Computed values

wurtzite GaN, iron dopant on a gallium site paired with a phosphorus dopant on a nitrogen site, charge -1, spin 2, about Cs symmetry, nucleus: Ga with 4 N at 1.90 to 1.96 Å, 3.27 Å from the atom with the most spin, mean of 2 alike by HSE06 hybrid DFT (remark: the isotropic part lacks core polarization) → ⁶⁹Ga principal hyperfine coupling constant (smallest in magnitude) 7.06 MHz, intermediate-magnitude principal value of the ⁶⁹Ga hyperfine tensor 7.87 MHz, gallium-69 hyperfine parameter along the principal axis of strongest coupling 9.43 MHz